Simulation summary

According to r²SCAN, an O atom (of a hydroxyl; neighbours Ga at 1.96 Å (which has 4 O), Zn at 2.03 Å (4 O), In at 2.48 Å (5 O); H at 0.983 Å; 0.98 Å from the defect) at interstitial H (charge -1; as a hydroxyl; nearest metals Zn at 2.3 Å, Ga at 2.4 Å, Zn at 2.6 Å, Ga at 2.7 Å and Zn at 2.7 Å) in InGaZnO4 with an amorphous structure (remark: such values missed their lab check; a learned potential made the glass; the structure isn't a minimum in HSE06; it may ionize in a larger cell; metals trap two of the electrons, and in HSE06 such forms are almost never as stable as charge +1; includes a lasting rearrangement of the glass) has an electric quadrupole coupling constant C_Q of the O-17 nucleus of -5.10 MHz and a quadrupolar asymmetry parameter ηQ of 0.34.